Sc13Cu11B2O26 (#1), close pair
functional: GGA-PBEsol
remark: doubtful: the cells may differ in a second way, such as a distortion that only some of them made, so their differences needn't come from the stated change
interaction energy of the pair (negative for attraction): -3.833 eV

Ir3PtGe4 (Pm), As substituting for Ge (next to 4 Ir and 2 Pt), 1 in 16
functional: r²SCAN
density of states within about 0.4 eV of the Fermi level: 0.299 states/eV per atom

W2Sn2Te3S5 (#1)
functional: DFT-LDA
remark: doubtful: it includes the strain energy of another functional's geometry
formation energy: -0.21 eV per atom

InMnI3, (110) film, about 8 Å thick (on the ordered crystal's own axes)
functional: HSE
remark: not the ground state
ionization potential: 6.33 eV